Within r2SCAN, Nb5Sb4 [I4/m] is found to have a resistivity at 300 K of a square wire 8 nm wide in r2SCAN of 61.2 μΩ cm.
Within r2SCAN, ScPtCu2 [Pmmn] is found to have a resistivity at 300 K of a square wire 8 nm wide in r2SCAN of 31.4 μΩ cm.
tetragonal NiRh$_{2}$Ga$_{3}$ [#123] was studied in r2SCAN, where its resistivity at 300 K of a square wire 8 nm wide in r2SCAN equals 42.0 μΩ cm.
monoclinic Hf$_{2}$Zr$_{2}$C$_{3}$ [#15] was studied in r2SCAN, where its resistivity at 300 K of a square wire 8 nm wide in r2SCAN equals 41.8 μΩ cm.
Within r2SCAN, monoclinic La$_{3}$Bi$_{2}$Te [#12] is found to have a resistivity at 300 K of a square wire 8 nm wide in r2SCAN of 64.7 μΩ cm.
orthorhombic Ti$_{2}$PtN [#63] was studied in r2SCAN, where its resistivity at 300 K of a square wire 8 nm wide in r2SCAN equals 28.9 μΩ cm.
Within r2SCAN, fcc Rh is found to have a resistivity at 300 K of a square wire 8 nm wide in r2SCAN of 9.4 μΩ cm.
orthorhombic CuSbAs$_{2}$ [#31] was studied in r2SCAN, where its resistivity at 300 K of a square wire 8 nm wide in r2SCAN equals 97.2 μΩ cm.